| Formula | Space group | Functional | Electron effective mass [m_e] |
|---|---|---|---|
| CsCuBr3 | C2221 | r2SCAN+rVV10 | 6.80 |
| Cs3BaSr2Cl9 | P-3m1 | r2SCAN+rVV10 | 0.47 |
| Ba4InTe5 | I4 | r2SCAN+rVV10 | 1.40 |
| RbAg2NbBr8 | P-1 | r2SCAN+rVV10 | 0.91 |
| La2AgAlSe5 | Cmc21 | r2SCAN+rVV10 | 1.10 |
| BaGdZn3GaO7 | P63mc | r2SCAN | 0.33 |
| SeF | P1 | r2SCAN+rVV10 | 0.41 |
| AgV2O6H | C2/c | r2SCAN | 4.70 |